Simulation summary

Compound  Space group  Theory  Result
monoclinic ZnSiP  #12  HSE06  computed VBM–CBM gap 0.37 eV
monoclinic Na$_3$NiSc$_2$O$_6$  #12  r2SCAN+U shifted to the HSE06 gap  n(0) 2.01; electronic part of the relative permittivity (ε$_{el}$) 4.05; index of refraction at 589 nm 2.17; zero-frequency electronic birefringence Δn(0) 0.275; optical anisotropy Δn (589 nm) 0.393; photon energy at which the direct absorption coefficient reaches 1 μm⁻¹ 2.19 eV
EuNi5  P6/mmm  r2SCAN  single-crystal elastic constant C11 207 GPa; single-crystal elastic constant C12 104 GPa; single-crystal elastic constant C13 94.6 GPa; single-crystal elastic constant C33 289 GPa; single-crystal elastic constant C44 75.4 GPa
Ca2CuGe6  Amm2  r2SCAN  main component V$_{zz}$ of the EFG tensor at Cu -3.16 ×10²¹ V/m²; asymmetry parameter of the electric field gradient at Cu 0.09; magnitude of the Cu quadrupole coupling constant 16.8 MHz; position of the highest-frequency peak in the copper NQR spectrum 8.40 MHz
monoclinic CaCuF$_6$  #12  r2SCAN  hole effective mass at 3° from the normal to the ab plane 2.5 m_e; hole effective mass along the b axis 3.8 m_e; m$_h$ at 3° to [100] 34 m_e
orthorhombic SrMg$_2$Au  #63  r2SCAN  N(E$_F$) 0.51 per eV per atom
orthorhombic LiAcHf$_2$N$_4$  #63  r2SCAN  average Bader volume per Li atom 2.4 Å3; average Bader volume per Ac atom 20.2 Å3; average Bader volume per Hf atom 10.9 Å3; average Bader volume per N atom 14.4 Å3
orthorhombic ScCoGe$_2$  #55  r2SCAN  d$_{NN}$(Co–Ge) 2.36 Å; d$_{NN}$(Sc–Ge) 2.70 Å
cubic AuGa$_2$  #225  r2SCAN  mean Bader effective charge Q$_B$ of Au -1.14 e; mean Bader effective charge Q$_B$ of Ga 0.57 e
tetragonal Rh$_2$Zn$_2$Ge  #127  r2SCAN  perceptual lightness L* 74; a* coordinate in CIELAB color space 3; b* value 2; C* (CIELAB color) 4
triclinic C$_{15}$H$_{12}$MoN$_2$O$_6$  #2  r2SCAN+rVV10  mean Bader effective charge Q$_B$ of N -0.86 e; mean Bader effective charge Q$_B$ of H 0.12 e; mean Bader effective charge Q$_B$ of Mo 2.73 e; mean Bader effective charge Q$_B$ of C 0.27 e; mean Bader effective charge Q$_B$ of O -1.08 e
monoclinic Ba$_3$Pt$_4$In$_2$  #12  r2SCAN  Ba 5d projected DOS at the Fermi level (states/eV per Ba atom) 0.28; Pt 5d projected DOS at the Fermi level (states/eV per Pt atom) 0.18; In 5s projected DOS at the Fermi level (states/eV per In atom) 0.075; In 5p projected DOS at the Fermi level (states/eV per In atom) 0.38
Heusler UNi$_2$Sn  -  r2SCAN  mean Bader effective charge Q$_B$ of U 1.29 e; mean Bader effective charge Q$_B$ of Ni -0.56 e; mean Bader effective charge Q$_B$ of Sn -0.17 e
monoclinic Y$_6$AsP$_2$Te$_3$  #12  r2SCAN+rVV10  V/N 26.0 Å³ per atom
monoclinic La$_4$GeBiSe$_2$  #10  r2SCAN+rVV10  V/N 31.0 Å³ per atom
TlNi(SO4)2  C2/m  r2SCAN+U  enthalpy of formation -1.38 eV atom⁻¹